r²SCAN predicts that SnIn5 in No. 12 has a number of electrons in occupied 5s states per In atom of 1.3, an occupied In 5s band center relative to the Fermi level of -4.82 eV, a number of electrons in occupied 5p states per In atom of 1.8, an occupied In 5p band center relative to the Fermi level of -3.37 eV, a number of electrons in occupied 5s states per Sn atom of 1.5 and an occupied Sn 5s band center relative to the Fermi level of -6.68 eV.
r²SCAN predicts that Pt2NiLa4 in No. 12 has a number of electrons in occupied 5d states per Pt atom of 8.8 and an occupied Pt 5d band center relative to the Fermi level of -3.81 eV.
r²SCAN predicts that Y8CN3S4 in No. 166 has a number of electrons in occupied 3p states per S atom of 4.7 and an occupied S 3p band center relative to the Fermi level of -4.96 eV.
r2SCAN+U+rVV10 predicts that HgCu2NaCl6 in No. 15 has a number of electrons in occupied 3d states per Cu atom of 9.6, an occupied Cu 3d band center relative to the Fermi level of -2.50 eV, a number of electrons in occupied 5d states per Hg atom of 9.9, an occupied Hg 5d band center relative to the Fermi level of -6.17 eV, a number of electrons in occupied 3p states per Cl atom of 5.6 and an occupied Cl 3p band center relative to the Fermi level of -2.77 eV.
r²SCAN gives Zn6Cu3Sc in No. 14 a number of electrons in occupied 3d states per Sc atom of 2.2, an occupied Sc 3d band center relative to the Fermi level of -1.75 eV, a number of electrons in occupied 3d states per Cu atom of 9.8, an occupied Cu 3d band center relative to the Fermi level of -3.35 eV, a number of electrons in occupied 3d states per Zn atom of 10 and an occupied Zn 3d band center relative to the Fermi level of -7.55 eV.
r²SCAN gives La6FeGe2 in P-62m a number of electrons in occupied 5d states per La atom of 2.3, an occupied La 5d band center relative to the Fermi level of -1.55 eV, a number of electrons in occupied 4f states per La atom of 0.2, an occupied La 4f band center relative to the Fermi level of -1.14 eV, a number of electrons in occupied 3d states per Fe atom of 6.6 and an occupied Fe 3d band center relative to the Fermi level of -2.59 eV.
r²SCAN gives BiLa3O6 in No. 148 a number of electrons in occupied 6p states per Bi atom of 1.3, an occupied Bi 6p band center relative to the valence band maximum of -3.87 eV, a number of electrons in occupied 2p states per O atom of 4.8 and an occupied O 2p band center relative to the valence band maximum of -2.34 eV.
r2SCAN+rVV10 predicts that HgCuCsCl4 in No. 11 has a number of electrons in occupied 5p states per Cs atom of 6.0, an occupied Cs 5p band center relative to the valence band maximum of -7.10 eV, a number of electrons in occupied 3d states per Cu atom of 9.6, an occupied Cu 3d band center relative to the valence band maximum of -1.15 eV, a number of electrons in occupied 5d states per Hg atom of 10 and an occupied Hg 5d band center relative to the valence band maximum of -6.15 eV.
r²SCAN predicts that Pt6Ni5Mo in No. 65 has a number of electrons in occupied 4d states per Mo atom of 5.1, an occupied Mo 4d band center relative to the Fermi level of -3.83 eV, a number of electrons in occupied 3d states per Ni atom of 8.8, an occupied Ni 3d band center relative to the Fermi level of -1.94 eV, a number of electrons in occupied 5d states per Pt atom of 8.9 and an occupied Pt 5d band center relative to the Fermi level of -4.01 eV.
r2SCAN+rVV10 gives C17H16N2O4S in No. 2 a number of electrons in occupied 2p states per C atom of 2.6, an occupied C 2p band center relative to the valence band maximum of -5.43 eV, a number of electrons in occupied 1s states per H atom of 0.6, an occupied H 1s band center relative to the valence band maximum of -5.80 eV, a number of electrons in occupied 2p states per O atom of 4.5 and an occupied O 2p band center relative to the valence band maximum of -4.67 eV.
r2SCAN+U+rVV10 gives WTl2I2Cl4 in No. 12 a number of electrons in occupied 6s states per Tl atom of 2.0, an occupied Tl 6s band center relative to the valence band maximum of -3.97 eV, a number of electrons in occupied 6p states per Tl atom of 0.8, a number of electrons in occupied 5d states per W atom of 4.3, a number of electrons in occupied 5p states per I atom of 5.2 and an occupied I 5p band center relative to the valence band maximum of -1.65 eV.
r2SCAN+rVV10 gives BaAsF in No. 12 a number of electrons in occupied 5p states per Ba atom of 6.0, an occupied Ba 5p band center relative to the Fermi level of -13.99 eV, a number of electrons in occupied 4s states per As atom of 1.8, an occupied As 4s band center relative to the Fermi level of -10.81 eV, a number of electrons in occupied 4p states per As atom of 3.6 and an occupied As 4p band center relative to the Fermi level of -3.08 eV.
r²SCAN predicts that CaMg6Zn2 in P4/mmm has a number of electrons in occupied 3d states per Zn atom of 10 and an occupied Zn 3d band center relative to the Fermi level of -7.40 eV.
r2SCAN+rVV10 predicts that Ga2Ba3Sb4 in No. 12 has a number of electrons in occupied 5p states per Ba atom of 6.0, an occupied Ba 5p band center relative to the Fermi level of -13.82 eV, a number of electrons in occupied 4s states per Ga atom of 1.3, an occupied Ga 4s band center relative to the Fermi level of -6.38 eV, a number of electrons in occupied 4p states per Ga atom of 2.0 and a number of electrons in occupied 5s states per Sb atom of 1.7.
r2SCAN+rVV10 gives InTe in No. 187 a number of electrons in occupied 5s states per In atom of 1.2, an occupied In 5s band center relative to the valence band maximum of -5.99 eV, a number of electrons in occupied 5p states per In atom of 1.8, a number of electrons in occupied 5s states per Te atom of 1.7, an occupied Te 5s band center relative to the valence band maximum of -11.33 eV and a number of electrons in occupied 5p states per Te atom of 4.3.
r²SCAN gives SnNb2Ta in No. 123 a number of electrons in occupied 5d states per Ta atom of 4.0, an occupied Ta 5d band center relative to the Fermi level of -1.94 eV, a number of electrons in occupied 4d states per Nb atom of 4.3, an occupied Nb 4d band center relative to the Fermi level of -2.14 eV, a number of electrons in occupied 5s states per Sn atom of 1.2 and an occupied Sn 5s band center relative to the Fermi level of -8.48 eV.
r²SCAN predicts that Pd2BaAs2 in No. 123 has a number of electrons in occupied 4p states per As atom of 3.8 and an occupied As 4p band center relative to the Fermi level of -3.29 eV.
r²SCAN gives Zn2Rh4MnTi in No. 123 a number of electrons in occupied 3d states per Ti atom of 2.8, an occupied Ti 3d band center relative to the Fermi level of -2.62 eV, a number of electrons in occupied 3d states per Mn atom of 5.5, an occupied Mn 3d band center relative to the Fermi level of -2.78 eV, a number of electrons in occupied 4d states per Rh atom of 8.5 and an occupied Rh 4d band center relative to the Fermi level of -2.57 eV.
r²SCAN predicts that Ni4La3Sb4 in No. 71 has a number of electrons in occupied 5d states per La atom of 2.3, an occupied La 5d band center relative to the Fermi level of -2.45 eV, a number of electrons in occupied 4f states per La atom of 0.2, an occupied La 4f band center relative to the Fermi level of -1.75 eV, a number of electrons in occupied 3d states per Ni atom of 9.0 and an occupied Ni 3d band center relative to the Fermi level of -1.65 eV.
r2SCAN+rVV10 predicts that Mg2Te3 in No. 15 has a number of electrons in occupied 5s states per Te atom of 1.9, an occupied Te 5s band center relative to the valence band maximum of -10.65 eV, a number of electrons in occupied 5p states per Te atom of 4.9 and an occupied Te 5p band center relative to the valence band maximum of -2.21 eV.
r²SCAN predicts that Al3CuSc3Ge2 in No. 189 has a number of electrons in occupied 3d states per Sc atom of 1.9, an occupied Sc 3d band center relative to the Fermi level of -2.18 eV, a number of electrons in occupied 3d states per Cu atom of 9.7, an occupied Cu 3d band center relative to the Fermi level of -4.20 eV, a number of electrons in occupied 3p states per Al atom of 2.4 and an occupied Al 3p band center relative to the Fermi level of -3.85 eV.
r2SCAN+rVV10 gives BTe3O3F15 in No. 176 a number of electrons in occupied 2p states per B atom of 1.0, an occupied B 2p band center relative to the valence band maximum of -3.67 eV, a number of electrons in occupied 5s states per Te atom of 0.7, an occupied Te 5s band center relative to the valence band maximum of -9.24 eV, a number of electrons in occupied 5p states per Te atom of 1.0 and an occupied Te 5p band center relative to the valence band maximum of -5.08 eV.
r²SCAN predicts that AuSbTeO6 in No. 163 has a number of electrons in occupied 5d states per Au atom of 9.8, an occupied Au 5d band center relative to the Fermi level of -1.25 eV, a number of electrons in occupied 5s states per Sb atom of 0.8, an occupied Sb 5s band center relative to the Fermi level of -10.00 eV, a number of electrons in occupied 5p states per Sb atom of 1.1 and an occupied Sb 5p band center relative to the Fermi level of -6.57 eV.
r²SCAN predicts that Rh4Y3La in No. 166 has a number of electrons in occupied 4d states per Rh atom of 8.4 and an occupied Rh 4d band center relative to the Fermi level of -2.36 eV.